Simulation summary

[HSE06] FeGa3 [P42/mnm]: theoretical max. energy gap near EF = 0.945 eV, theoretical ε(lowest unoccupied) − ε(highest occupied) = 0.945 eV
[PBEsol] Rh₂B, (001) film, approximately 8 Å thick, with Ru on the outermost Rh sites: vacuum work function = 5.13 eV
[PBEsol] Be2Ge2PAs3 [C2], B substituting for Ge, 1 in 8 (remark: doubtful): substitutional energy = 0.87 eV
[r²SCAN] Ir7Zn [Fm-3m], neutral Zn-on-Ir antisite (next to 12 Ir), 32-atom cell: mean outward NN displacement Δr around the defect = 0.024 Å, maximum host-atom displacement = 0.024 Å
[HSE06] Sc₂InN₃ [P4/nmm]: theoretical minimum direct band gap = 1.281 eV
[r²SCAN] Ca₃Y₃P₃TeS₂ [Cm]: polycrystalline shear wave velocity = 3.492 km/s, Debye temperature derived from elastic moduli = 394.6 K
[r²SCAN] Sn₃Ge₃Si₈ [P1], neutral V_{Si} (site 1 of 8), 42 atoms per supercell: density of states N(E) averaged over approximately EF ± 0.4 eV = 0.138 states/eV per atom
[SevenNet-l3i5 (machine-learned potential)] Mg₂NF [I4₁/amd], (110) facet, film 5.9 angstroms in thickness: γ_surf = 1.74 J m-2